First-principles data

formula & symmetry & system & method & remark & result \\
\hline
bare Cu(111) & - & benzotriazole adsorbed, 0.88 nm² cell & transition-state theory on r²SCAN+rVV10 & - & activation energy of non-dissociative desorption at 250 °C (Arrhenius) 1.01 eV; lg(A/s⁻¹) for desorption of the undissociated molecule, T = 250 °C 17.4; log10 of the rate constant for non-dissociative desorption in s⁻¹ at 150 °C 5.4; log10 of the rate constant for non-dissociative desorption in s⁻¹ at 250 °C 7.7; log10 of the rate constant for non-dissociative desorption in s⁻¹ at 350 °C 9.2; log10 of the rate constant for non-dissociative desorption in s⁻¹ at 450 °C 10.3 \\
InGaZnO$_{4}$ & P2/m, No. 10 & point defect S$_\text{O}$, cation-ordered structure, O site coordinated by 3 In + 1 Zn (mean distance 2.12 Å), total magnetic moment 0 μB for q = +4 and 1 μB for q = +3 & DD-r²SCAN & it has rearranged away from the named sites; one charge is never the lowest (negative U); an unsure charge correction; from an extrapolated curve; such values missed their lab check & E(q = +3, R$_{eq}$ of q = +4) − E(q = +3, R$_{eq}$ of q = +3) 2.15 eV; mean number of phonons emitted (Huang–Rhys factor) on relaxing in charge state +3 from the charge +4 geometry 90 \\
4H-SiC & P63mc & Ga on Si's site next to interstitial C, 4H polytype, charge -1, Cs symmetry, local vibrational mode: the highest of 2, mainly a stretch of C-C & HSE06 at r²SCAN's lattice & - & harmonic wavenumber 1607 1/cm \\
the reaction Ru(MeCp)* + O* → Ru* + cyclo[C(CH3)(O)CHCHCHCH]* on Ru(0001) & - & - & harmonic transition-state theory on optB88-vdW//rev-vdW-DF2 & the same calculation in rev-vdW-DF2 missed its lab check on barriers; only an estimate, as no saddle converged & log10 of the forward rate constant in s⁻¹ at 200 °C, per site at unit coverages -7.0; log10 of the forward rate constant in s⁻¹ at 300 °C, per site at unit coverages -3.8; log10 of the forward rate constant in s⁻¹ at 400 °C, per site at unit coverages -1.6; log10 of the reverse rate coefficient in s⁻¹ per surface site at 300 °C, for unit coverages of the reacting species 10.9 \\
gas-phase silylation reaction WOCl$_{4}$ + SiHCl$_{3}$ → WO(SiCl$_{3}$)Cl$_{3}$ + HCl & - & - & PBE0-D3(BJ)//ωB97X-D3(BJ) & not checked against measurements & 298 K reaction enthalpy 63.4 kJ mol⁻¹ \\
Cl at the coincidence interface of Mo(110) with TiN(001) & - & one solute atom per 0.84 nm², matched at 12:10 surface cells, rotated by 26.2°, TiN strained by -1.9% and -4.1% & DFT-r2SCAN & this method missed its lab check; an idealized interface, with no sites tried inside the TiN; the fracture surfaces are metastable & Rice-Wang change in cleavage work per impurity atom (negative when embrittling), impurity left on the Mo side of the cleaved interface -3.84 eV; solute-induced change in work of separation, with the solute on the Mo side after fracture -0.73 J m⁻² \\
gamma-TiCu & P4/nmm, No. 129 & after r2SCAN structural relaxation & PBEsol + Boltzmann transport with a constant relaxation time & the same calculation in r2SCAN missed its lab check on Hall coefficients for a constant mean free path; a component's sign depends on the scattering that is assumed & normal Hall coefficient at 295 K (low field along a, negative for n-type conduction) 0.278 ×10⁻¹⁰ m³/C; ordinary Hall resistivity per unit field ρ$_{H}$/B at 295 K for weak B along c (negative for electron-like conduction) 0.566 ×10⁻¹⁰ m³/C; orientationally averaged weak-field ordinary Hall coefficient at 295 K 0.374 ×10⁻¹⁰ m³/C \\
amorphous In-Ga-Zn-O (In:Ga:Zn = 2:1:1) & - & In atom (bonded to 6 O; 3.87 Å from the defect) (the lower in shift of 2 such) at an O vacancy holding two H (charge 0; as two H on metals; the missing O was bonded to 2 In and 2 Zn; nearest metals Zn at 2.0 Å, In at 2.1 Å, In at 2.2 Å, Zn at 2.5 Å and Zn at 3.4 Å) & DFT-r2SCAN & not checked against measurements; a learned potential made the glass; with the core hole its sign may differ & initial-state indium 1s core-electron binding energy minus its mean value in the film without defects 0.00 eV; initial-state In 1s core-level binding energy shift relative to the same atom in the defect-free structure 0.12 eV \\
reaction Ti(N(CH3)2)4(g) + 2 SiHCl3(g) → TiSi2(s) + 4 CH3NCH2(g) + 6 HCl(g) & - & - & CCSD(T) with measured sublimation enthalpies and rev-vdW-DF2's formation energy of the solid & - & reaction enthalpy ΔH at T = 298 K 8.50 eV \\
gas-phase dissociative electron attachment e⁻ + MoCp(OH) → Mo(OH) + Cp⁻ & - & - & ωB97M-V//ωB97X-D3(BJ) & not checked against measurements & 0 K thermochemical limit for the reaction 2.32 eV \\
single Co atom on freestanding graphene containing a V6 pore (one missing hexagon) & - & at its adsorption site & r²SCAN+rVV10 & - & net atomic charge of Co from Bader analysis 0.84 e; Hirshfeld spin population of Co, N↑ − N↓ 1.86 Bohr magnetons; total spin moment M$_{tot}$ 3 Bohr magnetons; shortest Co–C distance d$_{min}$ 1.81 Å \\
β-Si$_{3}$N$_{4}$ & - & v$_\text{Si}$–O$_\text{i}$ complex, charge -3, spin 1/2, about Cs symmetry, nucleus: Si with 4 N at 1.62 to 1.79 Å, 4.82 Å from the atom with the most spin & DFT-HSE06 & - & atomic spin population (Voronoi partitioning) 0.001 electrons \\
aqueous conversion of [Au(C2H3N3)(OH)] (linear, singlet, ligand bound by 1 ring N, protonated at ring N) to [Au(C2H2N3)(H2O)] (linear, singlet, ligand bound by 1 ring N) & - & balanced by liquid water; ligand, in any protonation state: 1,2,4-triazole & ωB97M-V/SMD//B3LYP-D4 with no outer waters & not checked against measurements & standard Gibbs energy change at 25 °C 3.9 kJ mol⁻¹ \\
SiMe3Cl adsorbed on α-cristobalite SiO2(101) with 4.9 single silanols per nm² & - & coverage 0.61 × 10¹⁴ cm⁻², molecular state & RPBE-D3//r²SCAN+rVV10 & the same calculation in r2SCAN+rVV10 missed its lab check & adsorption energy (negative if bound) -0.49 eV \\
amorphous In-Ga-Zn-O (In:Ga:Zn = 1:1:2) & - & In atom (bonded to 6 O at 2.05 to 2.48 Å), defect-free, melt-quenched sample 5 & DFT-r2SCAN & such values missed their lab check, which had only other elements; a learned potential made the glass & C_Q(¹¹⁵In) 83 MHz; η$_{Q}$ 0.69 \\
gas-phase dissociative electron attachment e⁻ + Mg(OH)(OMe) → Mg(OH) + OCH3⁻ & - & - & ωB97M-V//ωB97X-D3(BJ) & not checked against measurements & 0 K thermochemical limit for the reaction 2.60 eV \\
indium zinc oxide (amorphous, 2 In per 1 Zn) & - & O atom (bonded to 1 In and 3 Zn; 3.99 Å from the defect) at interstitial H (charge -1; as a hydroxyl; nearest metals In at 2.6 Å, Zn at 2.7 Å, In at 2.7 Å, In at 2.7 Å and Zn at 2.8 Å) & HSE06 on r²SCAN geometries & such values missed their lab check; a learned potential made the glass; it may ionize in a larger cell; metals trap two of the electrons, and in HSE06 such forms are almost never as stable as charge +1; the sign means little, as η is near 1 & ¹⁷O quadrupolar coupling constant C_Q -1.11 MHz \\
RuAl(110) with 4.0 Cl per nm² on its terrace & - & etch step *AlCl + *Cl → AlCl2(g) (the Al is an adatom, and takes Cl from the terrace), 1.00 nm² cell & RPBE//r²SCAN+rVV10 & not checked against measurements; its electronic state is in doubt; r2SCAN+rVV10's magnetism here may be an artefact & activation energy E$_{a}$ 0.22 eV; energy barrier of the back reaction from the adsorbed products 0.18 eV \\
gaseous InMe(SiMe3)⁺ & - & singlet, cation of: methyl(trimethylsilyl)indium & ωB97X-D3(BJ) & - & ZPVE 4.026 eV \\
YAG (Y$_{3}$Al$_{5}$O$_{12}$) & - & point defect P$_\text{i}$ & r²SCAN with HSE06 band edges & a lower state may be missing; the guest may have taken a host atom's site & minimum stable charge q$_{min}$ -3 e \\
loss of one H atom from adsorbed CH$_{3}$CH(CH$_{2}$)NC(CH$_{3}$)NCH(CH$_{3}$)CH$_{3}$ to the Co(0001) surface, leaving CH$_{3}$CH(CH)NC(CH$_{3}$)NCH(CH$_{3}$)CH$_{3}$* and H* & - & - & optB88-vdW//rev-vdW-DF2 & the same calculation in rev-vdW-DF2 missed its lab check & energy barrier for the surface reaction from the adsorbed initial state 0.58 eV \\
freestanding 1T-SnSe$_{2}$ monolayer with one Bi adatom & - & - & r²SCAN+rVV10 & depends on the cell's size; not checked against measurements & E$_{form}$ of the neutral state, Bi-rich limit (μ_Bi = bulk Bi) 0.82 eV \\
gas-phase dissociative ionization e⁻ + ZnMe(OiPr) → ZnMe + OiPr⁺ (rearranged) + 2 e⁻ & - & - & CCSD(T)//ωB97X-D3(BJ) & not checked against measurements & 0 K thermochemical limit for the reaction 9.72 eV \\
tungsten interstitial in amorphous Ni$_{60}$Nb$_{40}$ & - & largest interstitial voids as initial sites, relaxed, arithmetic mean over sites & DFT-r2SCAN & not checked against measurements; a learned potential made the glass & solution energy with respect to elemental bulk W 1.01 eV \\